Computed values

3C-SiC, sodium-for-carbon substitution, charge state +3, off-center Na, free-carrier scattering neglected by r2SCAN + T-matrix and Boltzmann transport (remark: this method missed its lab check on dopants that give free carriers; the defect's scattering is probably a little low; rough, as an atom is too loosely held to be harmonic) → lattice thermal conductivity at 300 K (1e17 defects/cm³) 491 W/(m K), lattice thermal conductivity at 300 K (1e18 defects/cm³) 452 W/(m K), lattice thermal conductivity at 300 K (1e19 defects/cm³) 337 W/(m K), lattice thermal conductivity at 300 K (1e20 defects/cm³) 131 W/(m K)